DFT results

amorphous InGaZnO4 of low density (5.24 g/cm³), O atom (neighbours Ga at 1.95 Å (which has 5 O), In at 2.17 Å (6 O), In at 2.19 Å (5 O), In at 2.20 Å (4 O); 3.11 Å from the defect) at an O vacancy holding one H (charge 0; as H on metal; the missing O was bonded to 1 In, 1 Ga and 1 Zn; nearest metals Zn at 2.1 Å, Ga at 2.2 Å, In at 2.3 Å, Zn at 2.8 Å and In at 3.0 Å) | HSE06 on r2SCAN geometries (remark: a learned potential made the glass; this form is never the stable one in HSE06) | spin-up minus spin-down s-electron count in the atomic PAW sphere: 0.009 electrons | atomic p spin population (PAW sphere): 0.051 electrons